Simulation summary

r2SCAN+rVV10 run on CaNi4O6 (Cmcm, No. 63) finished: formation energy = -1.54 eV/atom
r2SCAN run on CaZr(AsO4)2 (I-4m2, No. 119) finished: magnetic moment = 0.00 μ_B/atom
r2SCAN run on GeAs2Te4 (R-3m, No. 166) finished: modulus of rigidity = 17.9 GPa, E-modulus = 43.9 GPa
r2SCAN, of the electrons alone, at long wavelengths run on stannite Cu2ZnSiTe4 (I-42m, No. 121) finished: birefringence Δn = 0.140, refractive index = 3.333
Eliashberg theory (on r2SCAN's linear response, with PBEsol's spin-orbit correction) run on ScTaRu2 (Fm-3m, No. 225) finished: r2SCAN electronic specific heat coefficient γ, including any spin-orbit correction = 0.90 mJ/(mol K²), r2SCAN superconducting critical temperature from the anisotropic Eliashberg equations with any spin–orbit coupling (SOC) correction applied = 0.0 K, r2SCAN electron-phonon coupling constant λ including any spin-orbit correction = 0.06, r2SCAN-based isotropic Migdal–Eliashberg critical temperature corrected for spin-orbit interaction where applicable = 0.0 K, λ × mean-squared phonon energy = 30.8 meV², ω_log (r2SCAN, with any SOC correction) = 21.1 meV
HSE06 run on Ba2MgH6 (P-3m1, No. 164) finished: atomic volume = 14.0 A^3/atom
r2SCAN+rVV10 run on CuSn2Sb3 (P3m1, No. 156), (01-13) surface (remark: perhaps lowered by a distortion) finished: E_surf = 0.46 J/m^2
r2SCAN+rVV10 run on Nb2W3 (I4/mmm, No. 139) finished: bandwidth of hyperbolic dispersion = 0.00 eV, metric chroma (C*) = 3, L* = 80, redness (a*) = 2, CIELAB b* = 2, lowest of the three principal plasma energies = 6.48 eV
r2SCAN+DMFT at 1500 K with a fixed double counting, paramagnetic, with an assumed rate for phonons run on Mn2VGa (Fm-3m), double counting: fixed, bands: r2scan, kelvin: 1500 finished: ρ (paramagnetic, DMFT, T = 1500 K) = 221 μΩ cm
r2SCAN run on Ti3GaN (Cmcm, No. 63) finished: formation energy = -1.18 eV/atom
HSE06 run on Sc2S3-type lutetium sesquiselenide finished: theoretical min. direct gap = 2.09 eV
r2SCAN with spin-orbit coupling, ΔSCF scaled to measurement run on monocalcium silicate (C2/c, No. 15), ion: Bi3+ finished: A-band (¹S_0 → ³P_1) absorption energy E_A of trivalent bismuth = 4.30 eV
HSE06 run on NiTeO4 (P21/c) finished: HSE06 integrated intensity of the strongest infrared band = 616 km/mol per formula unit, volume-normalized sum of all IR mode intensities calculated with HSE06 = 62.85 km/mol per Å³, strongest IR line intensity normalized to the sum of all IR intensities, calculated with HSE06 = 15 %, highest Γ-point phonon frequency without LO–TO splitting (HSE06) = 797 cm⁻¹
r2SCANh run on PdZrF6 (R-3) finished: formation energy = -3.10 eV/atom
a calculation of effective masses (r2SCAN on HSE06's structure, without spin-orbit coupling) run on ZrNbO4F (Pmma, No. 51) finished: DOS effective mass of electrons m_de = 1.08 m_0, hole density-of-states effective mass = 3.54 m_0, avg. m_h* = 2.33 m_0, minimum CB to CB+1 separation ΔE_min around the CBM = 0.43 eV, electron effective mass in the lightest direction = 0.28 m_0, effective electron mass m_n* in the direction of largest mass = 11.48 m_0
r2SCAN+rVV10 run on Ba2SrThTe7 (Imm2, No. 44), (010) surface finished: E_surf = 0.43 J/m^2
r2SCAN+rVV10 run on CaZn2Ge2 (I4/mmm), (103) surface finished: E_vac − E_F = 4.08 eV
r2SCAN run on Sc5In2O2 (Imma, No. 74) finished: formation energy = -1.69 eV/atom
r2SCAN run on calcium yttrium oxoborate (Cm, No. 8) finished: crystallographic density D_x = 3.29 g/cc, decomposition energy ΔE_d (compound minus competing phases) = 2 meV per atom, cohesive energy (E_coh) = 6.54 eV/atom; vs measured: density 3.269 g/cm³
r2SCAN+U+rVV10 run on TlMn2Cl6 (P-31m) (remark: without scattering by electrons or spins; metallic, and in good metals electrons carry most of the heat; the lattice part leaves out scattering by electrons, so may be too high) finished: lattice thermal conductivity along the a axis at 300 K from the Boltzmann transport equation with r2SCAN+U = 0.99 W/mK, b-axis κ_L at 300 K from the phonon BTE with r2SCAN+U = 0.99 W/mK, κ_ph ∥ c (300 K, BTE, r2SCAN with Hubbard U) = 0.71 W/mK, κ_l,avg (300 K, isotopically pure, BTE, r²SCAN+U) = 0.90 W/mK, lattice thermal conductivity along the most conductive direction at 300 K (BTE, r2SCAN+U) = 0.99 W/mK
r2SCAN run on Bi4Ta2O11 (P-1, No. 2) finished: LTC in the direction of easiest heat flow at 300 K from the phonon Boltzmann equation at the r2SCAN level = 1.91 W/mK
r2SCAN+rVV10 run on tetragonal thallium monoselenide finished: modulus of rigidity = 15 GPa, E-modulus = 39 GPa
r2SCAN run on AgV3O8 (P2_1/m, No. 11) finished: crystallographic density D_x = 4.32 g/cc, decomposition energy ΔE_d (compound minus competing phases) = -9 meV per atom, cohesive energy (E_coh) = 5.53 eV/atom
r2SCANh run on HfSnO4 (P2/c, No. 13) (remark: without LO-TO splitting) finished: ω_max(Γ) = 775 cm⁻¹